Computed values

r²SCAN+rVV10 gives BaPtBi (P-6m2) a Drude plasma frequency of 3.85 eV, a root-mean-square Fermi velocity of 4.84 ×10⁵ m/s, a resistivity–mean free path product (ρλ) of 19.4 ×10⁻¹⁶ Ω m², a minimum unscreened plasma frequency of 0.73 eV, a largest intraband plasma frequency of 4.68 eV and a best-axis ρλ of 13.1 ×10⁻¹⁶ Ω m².
r²SCAN gives YZn3Ga (I4mm, #107) a PDOS(E_F) of yttrium 4d orbitals per eV per atom of Y of 0.83, a PDOS(E_F) of zinc 3d orbitals per eV per atom of Zn of 0.010, a PDOS(E_F) of gallium 4s orbitals per eV per atom of Ga of 0.029 and a PDOS(E_F) of gallium 4p orbitals per eV per atom of Ga of 0.25.
r²SCAN gives KBaGaF6 (P312, #149) a m* of holes parallel to the (001) plane of 32 m_0 and a hole eff. mass (c direction) of 11 m_0.
r²SCAN predicts that PtBe5 (F-43m) has a mean net atomic charge of Pt from Bader analysis of -4.68 e and a mean net atomic charge of Be from Bader analysis of 1.52 e.
r²SCAN gives Ba2Pt3AgIn4 (P-4m2, #115) a Re(ε) at 633 nm of -7.6 and an ε″(633 nm) of 16.
r²SCAN predicts that ScZrAu2 (Pm, #6) has a single-crystal elastic constant C46 of 1.8 GPa.
r²SCAN gives PbSnV2O8 (C2/m, #12) a ΔE_f of -2.20 eV atom⁻¹.
r²SCAN with spin–orbit coupling predicts that Y3InO6 (R-3, #148) has a valence-band spin splitting of 0.00 meV, a k-linear spin-splitting coefficient of the valence band of 0.00 eV Å, a spin splitting of the conduction band of 0.00 meV and a spin-splitting coefficient α_CB of 0.00 eV Å.
r²SCAN gives HfTiB3 (Cmcm, #63) a bulk modulus of 221 GPa.
r²SCAN+U predicts that KRa2Ni2F9 (R3m, #160) has a calculated E_g (direct) of 5.26 eV and a calculated E_gap with SO coupling of 5.16 eV.
r²SCAN shifted to the HSE06 gap gives Al4TiO8 (C2/m, #12) a principal refractive index at 589 nm (12° from a) of 1.79, a b-axis refractive index at 589 nm of 1.87 and a n at 589 nm along the indicatrix axis 46° from the crystallographic c axis of 1.90.
r²SCAN+U gives MoO(SO4) (P-1) a ΔE_f of -1.72 eV atom⁻¹.
HSE predicts that C8H16CoO12 (P-1, #2) has a maximum magnitude of the atomic-sphere moment μ(Co) of 2.64 μB.
r²SCAN predicts that La8O5N3 (R-3m) has a reflectance at 450 nm of 6 %, a reflectance at 550 nm of 35 %, a reflectance at 633 nm of 83 % and a reflectance at 650 nm of 87 %.
r²SCAN gives SrPdSn (Pnma) a Re(ε) at 633 nm of -1.4 and an ε″(633 nm) of 11.
r²SCAN predicts that Y4Ni2InSi4 (C2/m, #12) has an electric field gradient V_zz at Ni of -2.22 ×10²¹ V/m², a η of the EFG at Ni of 0.81, a Ni quadrupolar coupling constant C_Q (absolute value) of 8.72 MHz, a position of the highest-frequency peak in the nickel NQR spectrum of 4.81 MHz, an electric field gradient V_zz at In of -8.72 ×10²¹ V/m² and a η of the EFG at In of 0.54.